## H4Na2Pt in I4/mmm
r2SCAN+rVV10 results
E_form: -0.4 eV/atom